First-principles data

At the rev-vdW-DF2 level, CH3CH2I adsorbed on Ru(0001) precovered with 1.9 chd per nm² (1.59 nm² cell, chd: 1,3-cyclohexadiene) shows a net Bader charge on the adsorbate of 0.04 e, a work function change on adsorption of 0.02 eV and a highest harmonic wavenumber of the adsorbate of 3036 cm-1.

At the rev-vdW-DF2 level, MoF$_5$ on C$_2$H$_5$-precovered Mo(110) (3.6 C$_2$H$_5$/nm²) (lateral cell area: 1.12 nm²) (remark: it may split as it lands) shows a net Bader charge on the adsorbate of -1.77 e, a work function change on adsorption of 1.14 eV and a highest harmonic wavenumber of the adsorbate of 553 cm-1.